DFT results

AuAgIn4 (P2/m, monoclinic), using the AuAgSn4 cell parameters by r²SCAN → density of states within about 0.2 eV of the Fermi level 0.374 states/eV per atom
Ti4AuAg (Cmmm, orthorhombic) by DFT-LDA → energy of formation -0.24 eV per atom